Computed values

ωB97X-D3(BJ) predicts that gaseous MoCl(NCMe)⁻ (quintet, rearranged, anion of: (acetonitrile)chloromolybdenum) has a Hirshfeld atomic charge of Mo of 0.15 e, a Hirshfeld atomic charge of Cl of -0.51 e, a Hirshfeld spin population on the Mo atom of 3.75 and a Hirshfeld spin population on the Cl atom of 0.11.